Cr2BaTe4 (C2/m, No. 12) | r²SCAN (remark: the magnetic order is undecided) | maximum local magnetic moment 3.35 Bohr magnetons | saturation magnetisation μ_0M_s 0.33 T | Fermi-level spin polarization magnitude 92 % | energy gain of the FM state over the most stable alternative spin configuration 0.0 meV per magnetic atom
MoTi3N5 (C2/m, No. 12) | r²SCAN (remark: the magnetic order is undecided) | maximum local magnetic moment 0.13 Bohr magnetons | saturation magnetisation μ_0M_s 0.02 T | Fermi-level spin polarization magnitude 0.00 %
FeMnBiSrO6 (R3, No. 146) | r²SCAN+U | maximum local magnetic moment 3.93 Bohr magnetons | saturation magnetisation μ_0M_s 0.80 T | energy gain of the FM state over the most stable alternative spin configuration 7 meV per magnetic atom
Ga3CuO6 (Cm, No. 8) | r²SCAN | maximum local magnetic moment 1.04 Bohr magnetons | saturation magnetisation μ_0M_s 0.00 T | energy gain of the FM state over the most stable alternative spin configuration -6 meV per magnetic atom
VSnPt2Se6 (Pmn21, No. 31) | r²SCAN+rVV10 (remark: the magnetic order is undecided) | maximum local magnetic moment 1.61 Bohr magnetons | saturation magnetisation μ_0M_s 0.07 T | Fermi-level spin polarization magnitude 54 % | energy gain of the FM state over the most stable alternative spin configuration 0.0 meV per magnetic atom
IrCu2Sr2O5 (C2/c, No. 15) | r²SCAN | maximum local magnetic moment 0.68 Bohr magnetons | saturation magnetisation μ_0M_s 0.01 T | Fermi-level spin polarization magnitude 33 % | energy gain of the FM state over the most stable alternative spin configuration -25 meV per magnetic atom
Al3FeCu4O8 (P-3m1, No. 164) | r²SCAN+U | maximum local magnetic moment 3.95 Bohr magnetons | saturation magnetisation μ_0M_s 0.00 T | energy gain of the FM state over the most stable alternative spin configuration -3 meV per magnetic atom
FeMnYCaC4 (Pmm2, No. 25) | r²SCAN | maximum local magnetic moment 2.47 Bohr magnetons | saturation magnetisation μ_0M_s 0.00 T | Fermi-level spin polarization magnitude 0.00 % | energy gain of the FM state over the most stable alternative spin configuration -8.8 meV per magnetic atom